With DFT (r2SCAN), we obtain for GaN [P63mc] (wurtzite structure, under a constant hydrostatic pressure of 4 GPa, in shear on (0001) along [1-100], other stresses relaxed, stress and strain counted from the hydrostatic state) a strain along the plane normal under 21% shear of 0.5 %, a strain along the plane normal under 24.5% shear of 0.6 %, a strain along the plane normal under 28% shear of 0.6 %, a strain along the plane normal under 31.5% shear of 0.7 %, a strain along the plane normal under 33% shear of 0.7 % and a strain along the plane normal under 35% shear of 0.8 %.

With DFT (r2SCAN), we obtain for aluminum oxide [R-3c, #167] (corundum structure, equibiaxial tensile strain in the (10-10) plane, out-of-plane stress relaxed) (remark: past the first instability in r2SCAN) a perpendicular strain ε⊥ at an in-plane biaxial strain of 9.4% of -4.1 %, a perpendicular strain ε⊥ at an in-plane biaxial strain of 9.8% of -4.3 %, a perpendicular strain ε⊥ at an in-plane biaxial strain of 10% of -4.3 %, a perpendicular strain ε⊥ at an in-plane biaxial strain of 10.2% of -4.4 %, a perpendicular strain ε⊥ at an in-plane biaxial strain of 10.5% of -4.4 % and a perpendicular strain ε⊥ at an in-plane biaxial strain of 11% of -4.2 %.